Calculated properties

loss of one H atom from adsorbed H2O to the Ru(0001) surface, leaving OH* and H*, at a CO precoverage of 9.8 per nm², supercell area of 1.02 nm² / r2SCAN+rVV10//rev-vdW-DF2 (remark: the same calculation in rev-vdW-DF2 missed its lab check on clean surfaces' barriers) / E_a from the adsorbed reactant 1.48 eV / reverse activation barrier from the separately adsorbed products 1.52 eV / difference in gas-referenced transition-state energy between the covered and clean surfaces (covered − clean) 0.12 eV